Computed values

We ran r2SCAN on Ca4PS2Cl [I4/mmm, No. 139] and found that its hole mass (in the ab plane) is 0.66 m_e and its hole mass (along c) is 1.2 m_e.